Calculated properties

Calculations on ordered Hg0.5Zn0.5As2 in F222 with DFT-HSE06 yield a calculated bandgap energy of 0.27 eV.